Calculated properties

When CH3CNHCH3* → CH3CNHCH2* + H* on Ru(0001) is calculated with harmonic transition-state theory on rev-vdW-DF2 (remark: this method missed its lab check on barriers), the log10(k_1/s⁻¹), forward step, T = 200 °C is 6.2, the log10(k_1/s⁻¹), forward step, T = 300 °C is 7.3, the log10(k_1/s⁻¹), forward step, T = 400 °C is 8.1 and the log₁₀(k_−1/s⁻¹), reverse step, per site with θ = 1 for each reacting adsorbate, T = 300 °C is 5.4.
We ran harmonic transition-state theory on optB88-vdW//rev-vdW-DF2 on H2* → 2 H* on (CH3)3CN-precovered Mo(110) (2.9 (CH3)3CN/nm²) (supercell area of 1.75 nm²) (remark: the same calculation in rev-vdW-DF2 missed its lab check on clean surfaces' barriers; an adsorbed state may be short-lived; it may split as it lands) and found that its log10(k_1/s⁻¹), forward step, T = 200 °C is 12.7, its log10(k_1/s⁻¹), forward step, T = 300 °C is 12.8 and its log10(k_1/s⁻¹), forward step, T = 400 °C is 12.8.